Calculated properties

We ran r²SCAN ΔSCF on r²SCAN+rVV10 geometries on a Co atom (bonded to N and 3 C) of intact adsorbed Co(CO)3(NO) on OH-terminated m-HfO$_{2}$($\bar{1}$11) (terminal OH: 2.3 nm⁻², bridging OH: 2.3 nm⁻²) (θ = 0.76 nm⁻²) (remark: not checked against measurements; a bond of the surface opens; less sure for a transition metal in a compound) and found that its E$_{B}$(Co 2p3/2) − E$_{B}$(Co 2p3/2 of gaseous Co(CO)$_{3}$(NO), site bonded to N and 3 C) is -1.69 eV, its initial-state Co 2p3/2 core-level shift vs. Co bonded to N and 3 C in gas-phase Co(CO)$_{3}$(NO) is -0.42 eV and its final-state component of the Co 2p3/2 core-level shift (CLS) vs. Co bonded to N and 3 C in gas-phase Co(CO)$_{3}$(NO) is -1.27 eV.
We ran LAK with a full core hole on r²SCAN geometries on an O atom (neighbours Zn at 1.98 Å (which has 5 O), Zn at 2.02 Å (4 O), In at 2.11 Å (6 O), In at 2.40 Å (6 O)) in non-crystalline In-Zn oxide of metal composition In:Zn = 5:1 (quenched structure 7, no defects, broadening of 1 eV, energy axis shifted so the ZnO peak matches experiment) (remark: not checked against measurements; a learned potential made the glass) and found that its O K-edge σ$_{abs}$ at peak 1 of 4 is 0.97 Mb, its σ$_{abs}$ at O K-edge peak 2 of 4 is 0.77 Mb, its O K-edge absorption cross section at the 3rd of 4 peaks is 0.71 Mb and its O K-edge absorption cross section at the 4th of 4 peaks is 0.39 Mb.
When a surface Rh atom (bonded to 9 Rh, and to Cl and Mo of the adsorbate; 0.1 Å above the adsorbate-free surface's top heavy atom) beside reacted MoOCl4 (split into Cl2MoO (on Rh) and 2 × Cl (on Rh)) on bare Rh(111) (coverage 1.01 per nm²) is calculated with r²SCAN on r²SCAN+rVV10 geometries (remark: other products may be lower), the ground-state partial charge on Rh from Bader analysis is -0.03 e and the QTAIM charge of Rh in the presence of the core hole, including the hole's charge is -0.13 e.
When an O atom (in C12H29O4Zr; bonded to H, C and Zr; donating an H bond to O) of reacted Zr(OiPr)4 (turned into C12H29O4Zr (with H from the slab, on O)) on (101)-oriented α-cristobalite SiO$_{2}$ with a single-silanol surface concentration of 4.9 × 10¹⁴ cm⁻² (θ = 0.61 nm⁻²) is calculated with PBEsol ΔSCF on r²SCAN+rVV10 geometries (remark: not checked against measurements; other products may be lower), the core-level O 1s binding-energy shift (relative to O bonded to C and Zr in gaseous Zr(OiPr)4) is 1.90 eV.
We ran HSE06 on r²SCAN geometries on a Ga atom (bonded to 5 O at 1.90 to 1.98 Å) in non-crystalline Ga-Zn oxide of metal composition Ga:Zn = 5:1 (defect-free, melt-quenched sample 3) (remark: such values missed their lab check; a learned potential made the glass) and found that its ⁷¹Ga quadrupolar coupling constant C_Q is -14.3 MHz.
We ran HSE06 on interstitial H near the interface of GeO2 on Ge(110) (1.8 Å into the amorphous GeO2 from interface 2, bonded to 1 O at charge +1, bonded to 1 O at charge -1) (remark: one site in one model; the H stays a proton, with its electrons on the stack's own atoms; its depth differs with its charge; this method missed its lab check) and found that its U_eff (q = 0) is -0.42 eV.
When In migration by the vacancy mechanism in AuAl2 [Fm-3m] (on Al's site, paired with a vacancy of Al) is calculated with RPBE on r²SCAN geometries (remark: not checked against measurements; activation energies built on it missed their lab check), the 3D migration barrier is 0.87 eV and the maximum saddle-point energy of the dopant-moving jumps, with the lowest dopant–vacancy pair as zero is 0.60 eV.
We ran HSE06-D3(BJ)//r²SCAN+rVV10 on the etch step (*Ge)GeF3 → *GeF + GeF2(g) (GeF2 leaving) on H/Ge(111) at a coverage of one H on every top-layer Ge atom (periodic slab with a lateral area of 1.25 nm²) (remark: its k-points omit Γ, so the gap may be too wide) and found that its calculated pre-reaction bandgap of the thin slab with surface states is 1.82 eV, its highest occupied level of the slab relative to the vacuum level before reaction is -5.75 eV, its slab LUMO energy vs. vacuum before the reaction step is -3.93 eV, its calculated thin-slab energy gap at the reaction saddle point, taking surface states into account is 1.58 eV, its calculated E$_{g}$ (thin slab with surface states, after the step, any gaseous product desorbed) is 1.81 eV and its position of the slab's highest occupied electronic level after the step and loss of any gaseous product (vacuum level set to zero) is -5.17 eV.
We ran RPBE on the asymmetric 61.9° (1 $\bar{5}$ 5)/($\bar{7}$ $\bar{1}$ 1) Σ17 CSL boundary in CoSi$_{2}$ (CaF2 structure) decorated with C interstitials (rank 76 among 107 sites, lowest MLIP energy first, solute density 0.99 nm⁻²) (remark: not checked against measurements; may depend on the cell's size) and found that its energy of segregation from the most favourable site in bulk CoSi$_{2}$ (negative if exothermic) is 0.92 eV.
We ran RPBE//rev-vdW-DF2 on the reaction 1/2 [Cu(Me-amd)]2(g) + 1/4 O2(g) → Cu(s) + 2/3 HMe-amd(g) + 1/3 CH3NC(CH3)NCO(g) + 1/6 H2O(g) (HMe-amd: N,N'-dimethylacetamidine, Me-amd: N,N'-dimethylacetamidinate) (remark: this method missed its lab check, putting depositions too far uphill) and found that its ZPE-uncorrected reaction energy (electronic energies only) is -1.25 eV, its reaction free energy at 200 °C with each gas at 1 bar is -1.67 eV, its reaction free energy at 300 °C with each gas at 1 bar is -1.75 eV and its reaction free energy at 400 °C with each gas at 1 bar is -1.84 eV.
We ran r²SCAN molecular dynamics on one impact of a neutral 25 eV Kr atom on monolayer WSe$_{2}$ (normal incidence, aimed 0.1 Å from the highest W atom, path passing 1.84 Å from one top Se and 1.87 Å from another, slab at 0 K, depth below the host's highest atom (negative above)) (remark: one trajectory, not a mean) and found that its potential energy change at 689.7 fs is 8.73 eV.
We ran LAK on r²SCAN geometries on an O atom (bonded to 4 Zn; to 5 Zn without the defect; 3.14 Å from the defect) at interstitial H (charge +1; as a hydroxyl; nearest metals Zn at 2.3 Å, Zn at 2.3 Å, Zn at 2.4 Å, Zn at 2.6 Å and Zn at 2.9 Å) in amorphous Ga-Zn oxide (Ga:Zn = 1:5) (remark: such values missed their lab check; a learned potential made the glass) and found that its ¹⁷O quadrupole coupling C_Q (eQV_zz/h) is -2.65 MHz.